DFT results

Calculations on an O atom (bonded to 2 In and 1 Ga; 2.93 Å from the defect) at interstitial H (charge -1; as H on metal; nearest metals Ga at 1.7 Å, Zn at 1.9 Å, Ga at 2.4 Å, Ga at 2.6 Å and Ga at 3.2 Å) in amorphous InGaZnO4 (cooled at 3 K/ps) with DFT-r2SCAN (remark: such values missed their lab check; a learned potential made the glass; usually not the lowest form at this charge) yield a quadrupole coupling C_Q of ¹⁷O of 4.93 MHz and a field-gradient asymmetry η of 0.56.